First-principles data

Within r²SCAN with spin–orbit coupling, beta-strontium imide is found to have a hole-band spin splitting of 0.00 meV, a spin-splitting parameter α of the valence band of 0.00 eV Å, a conduction-band spin splitting Δc of 0.00 meV and a k-linear conduction-band spin-splitting coefficient of 0.00 eV Å.

Al2NiSc3 [P4/mmm] was studied in r²SCAN, where its C11 equals 135 GPa, its C12 equals 63.0 GPa, its C13 equals 84.3 GPa, its C33 equals 86.7 GPa, its C44 equals 69.9 GPa and its C66 equals 81.0 GPa.

YTeCl [Pmmn] was studied in r²SCAN+rVV10 shifted to the HSE06 gap, where its n∞ equals 2.35, its optical permittivity ε_opt equals 5.54, its refractive index at 589 nm equals 2.58, its double refraction at long wavelengths equals 0.384, its double refraction for 589 nm light equals 0.593 and its direct absorption edge (α = 1 μm⁻¹) equals 2.73 eV.

Within r²SCAN+rVV10, C10H18N8NiO2 [P-1] is found to have a C11 of 31.2 GPa, a C12 of 13.7 GPa, a C13 of 12.6 GPa, a C22 of 42.0 GPa, a C23 of 6.5 GPa and a C33 of 14.7 GPa.